rev-vdW-DF2//r2SCAN+rVV10 run on Cl-adsorbed TiN(100) (θ = 16.8 Cl/nm², initially adsorbate-free surface), reaction Cl(g) → Cl(surface), 0.71 nm² surface cell (remark: not checked against measurements; a rebuilt layer, which a real surface needn't reach; the slab may be too thin) finished: mean energy of reaction for building up this coverage from zero = -2.94 eV